| Compound | Symmetry | Functional | Remark | Formation energy [eV/atom] |
|---|---|---|---|---|
| ZrNbSn2Te2Se6 | Pm, no. 6 | rev-vdW-DF2 | - | -0.59 |
| IrSbTe | Pca21, no. 29 | DFT-r2SCAN | doubtful: two programs disagree under PBEsol | -0.50 |
| Ti3Ga2N | P4132, no. 213 | DFT-r2SCAN | - | -1.02 |
| Hf5NbB4 | P4/m | DFT-r2SCAN | - | -0.53 |